Computed values

## Sr<sub>3</sub>LaMn<sub>2</sub>Ti<sub>2</sub>O<sub>12</sub> (space group No. 166)
r2SCAN+U results
modulus of rigidity: 114 GPa
elastic modulus: 283 GPa
Poisson's ratio: 0.24
mass per unit volume: 5.66 g/cc
bulk modulus B: 183 GPa
elastic anisotropy (universal index): 0.01

## Cd<sub>2</sub>V<sub>2</sub>O<sub>7</sub> (cadmium pyrovanadate) (space group No. 2)
r²SCAN results
electron effective mass: 12.00 m_0

## MgHfAu6 (space group C2/m)
r²SCAN results
absorptive part ε<sub>2</sub> of the interband dielectric function averaged from 800 to 2500 nm: 43

## Ta5Mo4Zn (space group P4/mmm)
r²SCAN results
absorptive part ε<sub>2</sub> of the interband dielectric function averaged from 800 to 2500 nm: 49

## AgAs2Br (space group P3m1)
r2SCAN+rVV10 shifted to the HSE06 gap results
static refractive index n(0): 3.21
high-frequency dielectric constant: 10.3
RI at 589 nm: 3.64
zero-frequency electronic birefringence Δn(0): 0.009
Δn(589 nm): 0.486
threshold energy for direct absorption of 1 per micrometer: 1.51 eV

## Tl4CaCd3F12 (space group Im-3m)
r²SCAN results
E_above_hull: 17 meV/atom
E<sub>coh</sub>: 3.71 eV per atom
mass per unit volume: 6.85 g/cc
heat of formation with spin-orbit effects included: -2.461 eV per atom

## Sr12Zn2Co6O25 (space group C2/m)
r2SCAN+U shifted to the HSE06 gap results
static refractive index n(0): 2.53
high-frequency dielectric constant: 6.38
zero-frequency electronic birefringence Δn(0): 0.476
Δn(589 nm): 0.912
threshold energy for direct absorption of 1 per micrometer: 1.94 eV
computed absorption onset energy minus bandgap: 0.52 eV

## KLi<sub>2</sub>SbI<sub>6</sub> (space group No. 148)
r2SCAN+rVV10 results
volume per atom: 39.0 Å³ per atom

## Mg4NiAg (space group P4/mmm)
r²SCAN results
V<sub>zz</sub>(Ni): 0.65 ×10²¹ V/m²
η<sub>Q</sub>(Ni): 0.00
magnitude of e²qQ/h at the Ni site: 2.53 MHz
highest ν<sub>NQR</sub>(Ni): 1.26 MHz
V<sub>zz</sub>(Ag): 0.32 ×10²¹ V/m²
η<sub>Q</sub>(Ag): 0.00

## CuNi4S8 (space group F-43m)
r²SCAN results
L* value: 76
CIE 1976 a* coordinate: 1
colour coordinate b*: 4
chroma in the CIE L*a*b* colour space: 5

## Fe<sub>4</sub>Ir<sub>3</sub>Pd (space group No. 47)
r²SCAN results
NN Fe–Ir separation: 2.58 angstrom
NN Fe–Pd separation: 2.62 angstrom

## C<sub>15</sub>H<sub>11</sub>FO (space group No. 2)
HSE06 results
computed energy gap: 3.13 eV